Simulation summary

Pca2₁ HfO2 with 12.5% Ce on the cation sites, Hf28Ce4O64 SQS (one configuration), (001) film, in-plane strain -2% biaxial, single domain, long axis labelled 1, polarization axis labelled 3 with its sense taken from the fluorite parent / r²SCAN+rVV10 / clamped-ion piezoelectric coefficient e33: 0.66 C/m2 / internal-strain term of e33: -1.59 C/m2 / clamped-ion C33: 458 GPa
non-crystalline Ga2O3, O atom (bonded to 3 Ga at 1.86 to 1.97 Å), quenched structure 8, no defects / r²SCAN with semicore states (remark: such values missed their lab check; a learned potential made the glass) / C_Q(¹⁷O): 5.76 MHz
In_Ni in a-Ni50Ta50, averaged over the different sites / r2SCAN (remark: not checked against measurements; a learned potential made the glass; only 2 sites gave a value; sites were chosen for an easy hop of the host's atom) / defect-pair binding energy with a neighbouring V_Ni (positive: attractive, negative: repulsive): 0.27 eV
reaction OH* → H* + O* on Ru/Si-terminated CsCl-type RuSi(110) precovered with 13.4 O per nm², slab cell with a surface area of 0.97 nm² / RPBE//rev-vdW-DF2 (remark: the surface itself rearranges; the layer rearranges into a lower form than its reference; the layer has a lower arrangement that the search missed; the barrier may be too high, as the path starts above the reactants' lowest state; counts from the reactant's rearranged layer; the top may be too high, as its layer is in a higher form than the reactant's; may include a further rebuilding of the surface) / E_a from the adsorbed reactant: 1.99 eV
α-Al2O3(0001) originally bare, then O → 2 Cl substitution at 2.9 per nm², recoil ejection of Cl from the surface, chlorine at a depth of 0.24 Å from the slab's highest atom, attached through 2 Cl–Al bonds, recoiling perpendicularly outward, 0 K, 1.37 nm² cell / PBEsol on r²SCAN geometries (remark: not checked against measurements) / single-point removal energy of neutral Cl with no geometry optimization: 5.80 eV
a-SiO2 (4.1 OH/nm²), reaction O-SiMe2Cl* + H2O → O-SiMe2(OH)* + HCl (co-reactant's ligand exchange; following O-H* + SiMe2Cl2 → O-SiMe2Cl* + HCl; the grafted Si is bonded to one O of the surface), A_cell = 1.45 nm² / r²SCAN+rVV10 (remark: one patch of a glass that a learned potential made) / pre-reaction HOMO level of the slab relative to E_vac: -7.84 eV / vacuum-aligned lowest empty level of the slab before the surface reaction: -1.67 eV / surface-normal dipole of the simulation cell at the TS minus that of the surface before reaction (positive outwards): -0.20 e Å
aqueous conversion of [In(C5H8NO2)(H2O)4]²⁺ (octahedral, singlet, ligand bound by 1 amine N and 1 carboxyl O) to [In(C5H9NO2)(OH)(H2O)4]²⁺ (octahedral, singlet, ligand bound by 1 carboxyl O, protonated at amine N), balanced by liquid water; ligand, in any protonation state: L-prolinate / LC-ωPBE-D3(BJ)/SMD//B3LYP-D4 with no outer waters (remark: not checked against measurements) / standard Gibbs energy difference (products − reactants) at 25 °C: 8.1 kJ mol⁻¹
t-Hf0.5Zr0.5O2:Al (P42/nmc) with 12.5% Al on the cation sublattice and 3.12% charge-compensating V_O on the O sublattice, coherent with the (001) plane of the polar phase at +2% biaxial strain, in its own most stable orientation, one SQS supercell (Hf14Zr14Al4O62) / r²SCAN+rVV10 (remark: this method missed its lab check; the tetragonal cell is distorted, and is tetragonal only on average) / E − E(monoclinic film): 34.2 meV per formula unit
a-InGaZnO (In:Ga:Zn = 2:1:3), O atom (bonded to 1 In, 1 Ga and 2 Zn; 3.44 Å from the defect) at interstitial H (charge -1; as a hydroxyl; nearest metals Zn at 2.3 Å, Zn at 2.3 Å, Zn at 2.5 Å, Zn at 2.6 Å and Zn at 2.8 Å) / LAK on r²SCAN geometries (remark: such values missed their lab check; a learned potential made the glass; metals trap two of the electrons, and in HSE06 such forms are almost never as stable as charge +1; includes a lasting rearrangement of the glass) / C_Q(¹⁷O): 2.13 MHz
zinc-blende SiGe in F-43m, Cu on Si's site, an ordered alloy, net spin 1 μB at charge 0 and 0 μB at charge -1 / HISS (remark: the spin is unsure; a lower electronic state was found; the carrier changes its orbital on the way; from an extrapolated curve; such barriers missed their lab check, and real ones can be far lower) / classical thermal barrier for hole capture from the 1D configuration-coordinate model, starting charge state -1: 0.30 eV
monoclinic HfO2 in P21/c, C on O's site next to Ti on Hf's site, charge -1, spin 1/2, on the O site with 4 Hf at a mean 2.20 Å, about C1 symmetry, nucleus: Hf with 6 O at 2.03 to 2.28 Å and 1 C at 2.25 Å, 2.25 Å from the atom with the most spin / DD-PBE0 on HSE06 geometries (remark: hardly checked against measurements for such a metal; this charge is never the stable one; the isotropic part lacks core polarization) / isotropic component of the ¹⁷⁷Hf hyperfine tensor: 30.1 MHz / ¹⁷⁷Hf anisotropic hyperfine parameter b (A∥ = a + 2b): 4.44 MHz
reaction of Ru(NH2)2Cl2 with NH3 to form Ru(NH2)3Cl and HCl in the gas phase / collision-limit rate theory on r²SCAN-D4//ωB97X-D3(BJ) (remark: the same calculation in ωB97M-V missed its lab check on rates; no saddle was found, and the real rate may be far lower; the pair may be trapped as a complex) / upper bound on log10 k_HPL at 100 °C (k in cm³/molecule/s): -16.9 / upper bound on log10 k_HPL at 200 °C (k in cm³/molecule/s): -15.4 / upper bound on log10 k_HPL at 300 °C (k in cm³/molecule/s): -14.4 / upper bound on log10 k_HPL at 400 °C (k in cm³/molecule/s): -13.6
amorphous In-Ga-Zn oxide (In:Ga:Zn = 3:1:1), O atom (bonded to 3 In; 3.30 Å from the defect) at an O vacancy (charge +2; the missing O was bonded to 4 In; nearest metals In at 2.2 Å, In at 2.5 Å, In at 2.6 Å, In at 2.7 Å and In at 3.1 Å) / r2SCAN (remark: not checked against measurements; a learned potential made the glass; without the cell's charged background, about 0.2 eV higher per unit of positive charge; with the core hole its sign may differ) / initial-state O 1s core-level binding energy shift relative to the O average in the defect-free film: 0.06 eV / initial-state O 1s core-level shift (CLS) from the same atom's binding energy in the pristine structure: 0.21 eV
bare hexagonal La2O3(0001), etch step *OH + *OH → *O + H2O(g) (H2O forming from OH and a neighbouring OH; once the site has reacted with 2 HF), 1.20 nm² cell / r²SCAN+rVV10 (remark: other bonds change too; the saddle covers only a later part of the step) / out-of-plane dipole change per cell at the transition state (relative to the surface before reaction, positive outwards): -0.17 e Å
splitting of chemisorbed CH3O into adsorbed CH3 and an oxygen adatom on Al-terminated NiAl(100) / rev-vdW-DF2 / d_TS(C-O), breaking bond: 2.21 Å / absolute value of the transition-state imaginary frequency, frozen slab: 419 1/cm / Bader charge on the adsorbate in the transition state (net): -1.46 e / ZPVE correction to the forward barrier height: -0.14 eV
solid Pd(C8H8F6NO2)2 (C8H8F6NO2 has SMILES COCCN=C(C=C([O-])C(F)(F)F)C(F)(F)F), molecular crystal, space group P-1, 2 formula units per primitive cell, an ordered model of a disordered crystal / rev-vdW-DF2 (remark: this method missed its lab check on differences between like compounds; melting and decomposition are ignored; this method overstates metal-organics' vapor pressures, on average over tenfold; this functional's sublimation energies depend on the pseudopotentials) / log10 vapour pressure (Pa) at 25 °C: -4.6 / log10 vapour pressure (Pa) at 100 °C: 0.1 / log10 vapour pressure (Pa) at 150 °C: 2.3 / log10 vapour pressure (Pa) at 200 °C: 4.0 / sublimation point at 1 Torr: 418 K